First-principles data

Compound & Case & Method & Remark & Result \\
\hline
elementary step O₂* → 2 O* on CoAl(110) with mixed Al/Co termination & - & optB88-vdW//rev-vdW-DF2 & not checked against measurements & surface reaction energy ΔE, each adsorbate in its own cell -4.29 eV \\
reaction Ir(Me-amd)* → Ir* + Me-amd* on Ir(111) & Me-amd: N,N'-dimethylacetamidinate & rev-vdW-DF2 & this method puts whole depositions too far uphill & surface reaction energy ΔE, each adsorbate in its own cell 0.26 eV \\
SiF₂CH₃(ads) → CH₃(ads) + SiF₂(ads) on PtSi(011) with Si termination, axes b < a < c & - & RPBE//rev-vdW-DF2 & not checked against measurements & surface reaction energy ΔE, each adsorbate in its own cell -0.13 eV \\
Si(001)-(2×1)-H surface & reaction H* + H* → H2(g) (recombinative desorption) with one atom from each of two neighbouring top atoms that aren't dimerised (SiH-H and GeH-H), cell cross-section 2.36 nm² parallel to the surface & HSE06-D3(BJ)//r2SCAN+rVV10 & not checked against measurements & net reaction energy to the desorbed, separated products 0.09 eV; energy change of reaction up to the adsorbed products 0.03 eV; desorption energy of the gaseous product 0.06 eV \\
H-containing amorphous SiBCN (8 at.% H, simulated as Si₂₈B₂₄N₅₄C₈H₁₀) & reaction B-N + H2O → B-OH + H-N of one molecule with one B-N bond, lowest of all such bonds tested & r2SCAN on r2SCAN+rVV10 geometries & the same calculation in r2SCAN+rVV10 missed its lab check on reaction energies; the glass is a bond-switching model; this glass's gap and easiest reactions may be those of defects & product-state energy with the free molecule plus empty glass as the zero of energy (negative = more stable) -2.10 eV \\
amorphous Si₃N₄ with surface densities of 4.3 NH₂ and 4.3 NH per nm² & reaction [C4H10N]H* + RuO4 → [C4H10N]ORuO2(OH)* at a full inhibitor layer of butylamine (bound by BuNH2 → C4H11N*; 1.7 per nm²), less one molecule per cell,, cell footprint 1.16 nm² & rev-vdW-DF2//r2SCAN+rVV10 & not checked against measurements; its edge-sharing tetrahedra may be unusually reactive; one patch of a glass that a learned potential made; the slab has a lower form & energy change of reaction from isolated reactants to adsorbed products -1.81 eV \\
otherwise Cl-covered Si(001)-2×1 with rebonded SB steps & reaction Cl* + H* → HCl(g) (recombinative desorption) at two neighbouring rebonded atoms at a step's foot (Si-Cl and Ge-H), 4.73 nm² cell & HSE06-D3(BJ)//r2SCAN+rVV10 with a ωB97M-V cluster correction & not checked against measurements & energy change of reaction up to the adsorbed products 2.38 eV \\
breakdown of CHCCHC(C)CHC already adsorbed on ruthenium (101̄1) into CCHC(C)CHC* and CH* & - & optB88-vdW//rev-vdW-DF2 & not checked against measurements & surface reaction energy ΔE, each adsorbate in its own cell -0.99 eV \\
Co(0001) surface with a full monolayer of hydrogen adsorbed at fcc sites & reaction H2 → H* + H*, cell footprint 0.84 nm² & optB88-vdW//r2SCAN+rVV10 & not checked against measurements & energy change of reaction from isolated reactants to adsorbed products 1.37 eV \\
hydroxylated wurtzite ZnO(0001) (5.6 bridging OH/nm²) & reaction HfCl4 → HfCl3* + Cl*, cell footprint 1.08 nm² & r2SCAN+rVV10 & not checked against measurements; the polar slab has an unscreened field & energy change of reaction from isolated reactants to adsorbed products -3.53 eV \\
reaction CuI* + Si(CH3)3* → Cu* + SiI(CH3)3* on Cu(111) & - & optB88-vdW//rev-vdW-DF2 & this method puts whole depositions too far uphill & surface reaction energy ΔE, each adsorbate in its own cell 0.62 eV \\
MoOCl₄* → MoOCl₃* + Cl* on the Si-terminated tetragonal MoSi₂(112) surface & - & r2SCAN+rVV10//rev-vdW-DF2 & this method puts whole depositions too far uphill; the surface itself rearranges & surface reaction energy ΔE, each adsorbate in its own cell -1.49 eV \\
reaction Mo(CH3NCH2)(N(CH3)2)* → Mo(N(CH3)2)* + CH3NCH2* on Si-terminated Mo3Si(110) & - & rev-vdW-DF2 & this method puts whole depositions too far uphill & surface reaction energy ΔE, each adsorbate in its own cell 0.55 eV \\
bare Pt(111) & reaction [C6H7N]* + Ru(tmm)(CO)3 → [C6H7N]Ru(tmm)(CO)2* + CO (Ru(tmm)(CO)3 = tricarbonyl(trimethylenemethane)ruthenium) at a full inhibitor layer of aniline (bound by aniline → aniline*; 1.8 per nm²), 1.67 nm² cell & rev-vdW-DF2//r2SCAN+rVV10 & not checked against measurements; the separated products may be too high & reaction energy including product desorption, relative to the separated reactants 0.54 eV \\
the reaction RhH(PF3)2* + H* → Rh(PF3)2* + H2* on Rh(111) & - & rev-vdW-DF2 & this method puts whole depositions too far uphill; a bond is so stretched that an adsorbate may be little more than its pieces; a ligand is bound by another atom than usual & surface reaction energy ΔE, each adsorbate in its own cell 0.63 eV \\
breakdown of Zn(C₂H₅)₂F already adsorbed on molybdenum (110) into Zn(C₂H₅)F* and C₂H₅* & - & r2SCAN+rVV10//rev-vdW-DF2 & this method puts whole depositions too far uphill; a bond is so stretched that an adsorbate may be little more than its pieces & surface reaction energy ΔE, each adsorbate in its own cell -0.67 eV \\